Compound, Space group, System, Functional, Remark, Result
gaseous InCl3(NHMe2), -, name: trichloro(dimethylamine)indium, binary-encounter-Bethe (BEB) theory on G0W0 levels//ωB97X-D3(BJ), not checked against measurements, electron-impact TICS at 12 eV 0.474 Å²; electron-impact TICS at 15 eV 3.22 Å²; electron-impact TICS at 20 eV 8.27 Å²; electron-impact TICS at 30 eV 15.3 Å²; electron-impact TICS at 50 eV 21.2 Å²; electron-impact TICS at 70 eV 22.4 Å²
"Si(100)-(2×1), with one NH2 and one H on each dimer, and every NH2 on the same side of the row", -, "reaction N-H* + SiH2(NEt2)2 → N-SiH2(NEt2)* + HNEt2 (first ligand exchange), 1.18 nm² cell", HSE06-D3(BJ)//r²SCAN+rVV10, r2SCAN+rVV10 missed its lab check on barriers; a higher saddle may lie on the way; crowded by its periodic images; the by-product is still bonded, reverse barrier from the adsorbed products 0.44 eV
α-Al2O3, R-3c, "hydrogen interstitial next to a magnesium atom occupying an aluminum lattice site, μ_tot(q = +2) = 2 μB, μ_tot(q = +1) = 1 μB", r²SCAN, it has rearranged away from the named sites; one charge is never the lowest (negative U); one charge would lose its carrier to a band; from an extrapolated curve; such values missed their lab check, "lattice relaxation energy in charge state +2, starting from the relaxed structure of charge state +1 0.71 eV; Huang–Rhys factor in charge state +2, starting from the geometry of charge state +1 10"
chlorine transfer from adsorbed SiClI3 to the Si-terminated (10-11) surface of hexagonal MoSi2 to form adsorbed SiI3, -, -, optB88-vdW//rev-vdW-DF2, not checked against measurements; the surface itself rearranges; an adsorbate has partly split, ΔE_rxn (species adsorbed separately) -1.27 eV